DFT results

Q: What does r2SCAN+U give for monoclinic nickel oxide (Ni₃O₄) [C2/m]?
A: The mass density is 5.79 g/cm^3 and the N(E_F) is 0.19 per eV per atom.

Task: estimate the r2SCAN+rVV10 result for orthorhombic radium copper oxide (Ra₄CuO₅) [Immm].
Answer: mass density 8.64 g/cm^3, energy relative to competing phases 3 meV atom⁻¹ and cohesive energy 4.80 eV per atom

Q: What does r2SCAN+rVV10 give for CsCuTiSe3 [Cmcm]?
A: The mass density is 5.38 g/cm^3, the energy relative to competing phases is 32 meV atom⁻¹, the cohesive energy is 4.14 eV per atom and the N(E_F) is 0.12 per eV per atom.

Q: What does r2SCAN+rVV10 give for rhombohedral Cu₃TeSe₃Cl [R3m]?
A: The mass density is 5.48 g/cm^3 and the cohesive energy is 3.29 eV per atom.

Q: What does r²SCAN give for hexagonal zirconium tin antimonide (Zr₅Sn₃Sb) [P6₃/mcm]?
A: The mass density is 7.69 g/cm^3, the cohesive energy is 5.22 eV per atom and the N(E_F) is 0.398 per eV per atom.

Q: What does r²SCAN give for Cs2KCoF6 [Fm-3m]?
A: The mass density is 4.54 g/cm^3, the energy relative to competing phases is -41 meV atom⁻¹ and the cohesive energy is 4.01 eV per atom.

Task: estimate the r²SCAN result for triclinic potassium vanadium oxide (K₂V₃O₈) [P1].
Answer: mass density 2.87 g/cm^3 and cohesive energy 5.49 eV per atom

Task: estimate the GGA-PBE result for Sr3Mn2O7 [I4/mmm] (no spin).
Answer: mass density 5.58 g/cm^3, cohesive energy 5.07 eV per atom and N(E_F) 0.84 per eV per atom

Task: estimate the r2SCAN+rVV10 result for Bi3O4Br [P4/mmm].
Answer: mass density 8.94 g/cm^3, energy relative to competing phases -7 meV atom⁻¹ and cohesive energy 3.89 eV per atom

Q: What does GGA-PBE give for hexagonal potassium bromide (KBr) [P6₃/mmc]?
A: The mass density is 2.13 g/cm^3 and the cohesive energy is 2.85 eV per atom.
Measurements on KBr (Fm-3m) find a density of 2.7 g/cm³ (298 K) and a cohesive energy of 3.05 eV per atom.

Q: What does r²SCAN give for rhombohedral ordered Rb₀.₇₅Li₀.₂₅SbO₃ [R3]?
A: The mass density is 4.72 g/cm^3, the energy relative to competing phases is 25 meV atom⁻¹ and the cohesive energy is 4.15 eV per atom.

Q: What does r²SCAN give for hexagonal sodium strontium phosphide (NaSrP) [P6₃/mmc]?
A: The mass density is 3.11 g/cm^3, the energy relative to competing phases is 84 meV atom⁻¹ and the cohesive energy is 2.99 eV per atom.

Task: estimate the r²SCAN result for tetragonal potassium niobium tungsten oxide (KNbWO₆) [P4₁].
Answer: mass density 4.83 g/cm^3, energy relative to competing phases -1 meV atom⁻¹ and cohesive energy 6.18 eV per atom

Task: estimate the r²SCAN result for hexagonal IrSeBr [P6₃mc].
Answer: mass density 8.02 g/cm^3, energy relative to competing phases 30 meV atom⁻¹ and cohesive energy 4.02 eV per atom

Q: What does r²SCAN give for tetragonal Na₄Sr₂O₉P₂ [I4/mmm]?
A: The mass density is 3.22 g/cm^3, the energy relative to competing phases is 62 meV atom⁻¹ and the cohesive energy is 4.95 eV per atom.

Task: estimate the r²SCAN result for orthorhombic barium silicide (Ba₂Si) [Pnma].
Answer: mass density 4.34 g/cm^3, energy relative to competing phases -42 meV atom⁻¹ and cohesive energy 3.36 eV per atom

Q: What does r2SCAN+rVV10 give for hexagonal ScBeNS [P6₃mc]?
A: The mass density is 3.13 g/cm^3, the energy relative to competing phases is 135 meV atom⁻¹ and the cohesive energy is 5.68 eV per atom.

Task: estimate the r²SCAN result for cubic Ti-W-Ru compound TiWRu₂ [Fm3̄m] (spin polarisation off).
Answer: mass density 12.29 g/cm^3, cohesive energy 6.52 eV per atom and N(E_F) 1.64 per eV per atom

Task: estimate the r²SCAN result for orthorhombic La-Ag-Au compound LaAgAu [Pnma].
Answer: mass density 10.17 g/cm^3, cohesive energy 4.04 eV per atom and N(E_F) 0.61 per eV per atom

Q: What does r2SCAN+rVV10 give for AgPdTe2 [P-3m1]?
A: The mass density is 8.45 g/cm^3, the cohesive energy is 3.34 eV per atom and the N(E_F) is 0.55 per eV per atom.

Q: What does r²SCAN give for SrLa2O3(O2) [P63/mmc]?
A: The mass density is 5.67 g/cm^3, the energy relative to competing phases is 111 meV atom⁻¹ and the cohesive energy is 5.97 eV per atom.

Q: What does r²SCAN give for monoclinic magnesium titanium niobium nitride (MgTi₂NbN₅) [Cm]?
A: The mass density is 4.59 g/cm^3, the energy relative to competing phases is 93 meV atom⁻¹ and the cohesive energy is 5.99 eV per atom.

Q: What does r²SCAN give for Cs4Mn3F13 [P4/mmm]?
A: The mass density is 4.44 g/cm^3, the energy relative to competing phases is 52 meV atom⁻¹, the cohesive energy is 4.16 eV per atom and the N(E_F) is 0.09 per eV per atom.

Q: What does GGA-PBEsol give for cubic thorium arsenide (ThAs) [Fm3̄m]?
A: The mass density is 9.71 g/cm^3 and the N(E_F) is 0.66 per eV per atom.